Calculated properties

Heusler Co2FeIn by LDA → net magnetic moment 1.25 μB per atom
Nb2CN (P-3m1), P-3m1 order with 8% unlike pairs by PW91 → density of states within about 0.4 eV of the Fermi level 0.392 states/eV per atom
gallium indium carbide (Ga2InC2) (I4/mmm, tetragonal) by PBEsol → density 6.975 g/cm³, mean distance to the nearest neighbour 2.199 Å, lattice constant a 3.039 Å, lattice constant c 14.35 Å, mean distance from the In site to its 2 nearest neighbours 2.358 Å
strontium calcium titanium oxide (SrCaTi2O6) (P4/mmm, tetragonal), at 8 GPa by HSE06 → calculated smallest direct gap 3.788 eV
BST50 (R3m, rhombohedral), +1% biaxial strain in the (0001) plane by PBEsol (remark: doubtful) → static dielectric constant 115.4 [expt.: unstrained Ba0.5Sr0.5TiO3 (alloy, Pm-3m): static permittivity = 1994 (ceramic, 298 K, at 100 MHz)]
PbSSeSn (Pmm2, orthorhombic), +3% shear strain between [010] and [100] by SevenNet-l3i5 (machine-learned potential) → energy relative to the unstrained cell 0.922 meV/atom, shear stress 0.352 GPa
CeRhCd2In3 (P-4m2) by PBEsol → largest spin moment on one atom 0.506 μB
Al-Cu compound AlCu (P-1, triclinic) by PBE → density of states within about 0.2 eV of the Fermi level 0.223 states/eV per atom